Hf2ScN (space group No. 194), -1.2% axial strain in the [11-20] direction | r²SCAN | volume per atom 17.6 Å³ per atom
LaYMo2N6 (space group No. 38) | SevenNet-0 (machine-learned potential) | volume per atom 14.6 Å³ per atom